adsorbed BHCl₂ on Ni(111) by detailed balance with unit sticking on RPBE//rev-vdW-DF2 (remark: the same calculation in rev-vdW-DF2 missed its lab check on binding energies) => log10 of the desorption rate constant in s⁻¹ (200 °C) 12.6, log10 of the desorption rate constant in s⁻¹ (300 °C) 13.3, log10 of the desorption rate constant in s⁻¹ (400 °C) 13.8
reaction WF₆(g) + Si₂Cl₆(g) → W(SiCl₃)F₅(g) + SiCl₃F(g) by r2SCAN-D4//ωB97X-D3(BJ) (remark: not checked against measurements) => activation enthalpy at 298 K (from separated reactants, singlet path) 238.5 kJ/mol